{"compound": "unterminated Ru(0001) vs. β-Si3N4(0001) functionalized with OH at 6.0/nm² and NH at 6.0/nm²", "system": "initial uptake of bis(ethylcyclopentadienyl)ruthenium after the inhibitor bis(dimethylamino)dimethylsilane (100 Pa; a layer with a one-molecule gap in each cell wherever it stays), p_precursor = 10 Pa", "method": "transition-state theory on optB88-vdW//r2SCAN+rVV10 (no better than guessing on published processes)", "remark": "r2SCAN+rVV10 missed its lab check on sticking probabilities; first steps on ideal surfaces, not a film's selectivity; the slab has a lower form; this approach missed its lab check on selectivity; uptake on Ru(0001) may be too high; uptake on hydroxylated Si3N4 is rough", "log10 of the uptake rate on Ru(0001) over that on hydroxylated Si3N4 (250 °C)": 12.6, "log10 of the uptake rate on Ru(0001) over that on hydroxylated Si3N4 (350 °C)": 10.3}